Calculated properties

Q: What does rev-vdW-DF2 give for Ru(0001) with adsorbed WOCl4 and no other surface species or termination layer (coverage 0.99 per nm², reacted: split into WOCl3 (on Ru) and Cl (on Ru), 1 W-Cl bond opened)?
A: The d_min(W_ads-Ru_surf) is 2.45 Å.

Q: What does vdW-DF2 give for adsorbed WF6 on clean RuAl(110) (molecular adsorption, coverage 1.00 nm⁻²) (remark: partly dissociated, with a bond stretched by over 18%; at best metastable, as a reacted form is lower in r2SCAN+rVV10)?
A: The d_min(W_ads-Ru_surf) is 2.41 Å.